Computed values

When gaseous Mo(GeH3O)(OH)Cl2 is calculated with ωB97X-D3(BJ), the total dipole moment is 2.76 D.
We ran ωB97X-D3(BJ) on gaseous TaBr2F3 and found that its total dipole moment is 0.72 D.